Computed values

## cubic perovskite cesium cadmium fluoride
r2SCAN meta-GGA results
length of lattice vector a: 4.487 Å
theoretical density: 5.555 g cm⁻³
average nearest-neighbor distance ⟨d_NN⟩: 2.430 Å
shortest Cd–neighbor distance in the first coordination shell: 2.244 Å
maximum first-shell Cd–neighbour separation r_max: 2.244 Å
experiment: a = 4.465 Å (cubic perovskite), density 5.639 g/cm³ (perovskite (cubic), 298 K, X-ray)

## monoclinic Ni3PtCo2Fe6 (space group Pm, no. 6), +2.4% biaxial strain in the (001) plane
GGA-PBE results
length of lattice vector a: 5.903 Å
unit-cell parameter b: 3.659 Å
cell length c: 6.952 Å
theoretical density: 9.548 g cm⁻³
average nearest-neighbor distance ⟨d_NN⟩: 2.487 Å
shortest Fe–neighbor distance in the first coordination shell: 2.444 Å